According to PET-OMat-S (machine-learned potential), IrNi5 in #65 has a formation energy per atom of 0.02 eV per atom.
According to evGW@r2SCAN, C4H4O2 in #4 has a calculated direct band gap of 8.011 eV.
At the PET-OMat-S (machine-learned potential) level, Cu2GeAs2 in #122 (remark: without LO-TO splitting) shows a maximum zone-center phonon frequency (no LO-TO splitting) of 267 cm-1.
At the GGA-PBEsol level, Cd2PbSiAs4 in #121 shows a mean atomic volume of 26.6 Å3/atom.